Computed values

PBE force theorem predicts that YFe2Co3 (space group P6/mmm) (transition: Curie) has a Curie-Weiss temperature ΘCW from force-theorem exchange parameters of 1725 K, a force-theorem magnon bandwidth of 725 meV and a Dsw (magnetic force theorem) of 662 meV Å².

LDA force theorem gives FeCoCsO4 (space group P63, #173) (transition: Curie) a Curie-Weiss temperature ΘCW from force-theorem exchange parameters of -1838 K and a force-theorem magnon bandwidth of 475 meV.

PBE force theorem predicts that Ca2MnNi3 (space group R-3m) (transition: Curie) has a Curie-Weiss temperature ΘCW from force-theorem exchange parameters of 337 K, a force-theorem magnon bandwidth of 51 meV and a Dsw (magnetic force theorem) of 267 meV Å².

PBE force theorem gives Fe2Mn2O5 (space group C2/m, #12) (transition: Curie) a Curie-Weiss temperature ΘCW from force-theorem exchange parameters of -1886 K.

PBE force theorem predicts that Ru4FeHfGe2 (space group I41/amd, #141) (transition: Curie) has a Curie-Weiss temperature ΘCW from force-theorem exchange parameters of 569 K, a force-theorem magnon bandwidth of 109 meV and a Dsw (magnetic force theorem) of 276 meV Å².

PBE force theorem predicts that Ni4Mn2Ba3P6 (space group I4/mmm, #139) (transition: Néel) has a Curie-Weiss temperature ΘCW from force-theorem exchange parameters of -2801 K.

PBE force theorem gives MnMgCl4 (space group Fdd2, #43) (transition: Néel) a Curie-Weiss temperature ΘCW from force-theorem exchange parameters of -241 K, a force-theorem magnon bandwidth of 22 meV and a magnon velocity from the magnetic force theorem of 9.3 km/s.

PBE force theorem gives TiFeCo2 (space group Fm-3m) (transition: Curie) a Curie-Weiss temperature ΘCW from force-theorem exchange parameters of 1313 K, a force-theorem magnon bandwidth of 625 meV and a Dsw (magnetic force theorem) of 530 meV Å².

PBE force theorem gives FeAgCs2F6 (space group P4/mmm, #123) (transition: Néel) a Curie-Weiss temperature ΘCW from force-theorem exchange parameters of -291 K.

PBE force theorem gives MnVO3(AsO4) (space group P1) (transition: Néel) a Curie-Weiss temperature ΘCW from force-theorem exchange parameters of -111 K.

PBE force theorem predicts that CsVF3 (space group P63/mmc) (transition: Néel) has a Curie-Weiss temperature ΘCW from force-theorem exchange parameters of -504 K, a force-theorem magnon bandwidth of 132 meV and a magnon velocity from the magnetic force theorem of 55.3 km/s.

PBE force theorem gives CrLiK2F6 (space group P4/mmm, #123) (transition: Néel) a Curie-Weiss temperature ΘCW from force-theorem exchange parameters of -110 K, a force-theorem magnon bandwidth of 36 meV and a magnon velocity from the magnetic force theorem of 12.9 km/s.